Computed values

| compound | space group | system | functional | remark | result |
|---|---|---|---|---|---|
| Ba$_{2}$LaNbO$_{6}$ | C2/m | rubidium atom occupying a barium lattice site, 1 out of 6 | DFT-r2SCAN | - | total magnetization of the cell 1 μB; maximum local spin moment 0.150 μB |
| TaMo$_{2}$CrN$_{2}$ | P4mm | niobium atom occupying a tantalum lattice site, 1 out of 4 | DFT-HSE06 | doubtful: the k-mesh, or the interpolation on it, may be too coarse | total magnetization of the cell 6.475 μB |
| SrMg$_{2}$Ti$_{2}$O$_{7}$ | Imm2 | neutral missing oxygen atom (next to 1 Mg and 2 Ti), cell size N$_{atoms}$ = 24 | DFT-r2SCAN | doubtful: the moment doesn't fit the electron count, so bands are partly filled on this k-mesh | total magnetization of the cell 1.875 μB; maximum local spin moment 0.312 μB |
| CoGeTe | Pbca | neutral missing germanium atom, cell size N$_{atoms}$ = 24 | DFT-PBEsol | doubtful: the moment doesn't fit the electron count, so bands are partly filled on this k-mesh | total magnetization of the cell 1.675 μB; maximum local spin moment 0.675 μB |
| WVS3Se | P3m1 | P substituting for S (site 1 of 6), 1 in 18 | HISS | - | total magnetization of the cell 6.087 μB; maximum local spin moment 1.194 μB |
| TiSn$_{3}$S$_{8}$ | R-3m | phosphorus atom occupying a sulfur lattice site (next to 2 Sn and 1 Ti), 1 out of 16 | DFT-r2SCAN | - | total magnetization of the cell 1 μB; maximum local spin moment 0.333 μB |
| LiCd2AlSe4 | I-4 | Ni substituting for Al, 1 in 5 | r2SCAN+rVV10 | - | total magnetization of the cell 3 μB; maximum local spin moment 1.532 μB |
| KB$_{3}$S$_{5}$ | P1 | arsenic atom occupying a sulfur lattice site (site 2 of 5), 1 out of 20 | WC | - | total magnetization of the cell 1 μB; maximum local spin moment 0.601 μB |
| zinc blende indium(III) phosphide | F-43m | hafnium atom occupying an indium lattice site, 1 out of 16 | DFT-PBEsol | - | total magnetization of the cell 0.926 μB; maximum local spin moment 0.346 μB |
| sulfuric anhydride | P2$_{1}$/c | silicon atom occupying a sulfur lattice site, 1 out of 8 | DFT (LDA) | - | total magnetization of the cell 2 μB; maximum local spin moment 0.702 μB |
| Ca$_{3}$Al$_{3}$Si$_{2}$SbO$_{14}$ | P321 | fluorine atom occupying an oxygen lattice site (next to 1 Al and 1 Si), 1 out of 42 | DFT-r2SCAN | - | total magnetization of the cell 1 μB; maximum local spin moment 0.169 μB |
| eulytite (bismuth orthosilicate) | - | chromium atom occupying a silicon lattice site, 1 out of 6 | DFT-PBEsol | - | total magnetization of the cell 2 μB; maximum local spin moment 1.708 μB |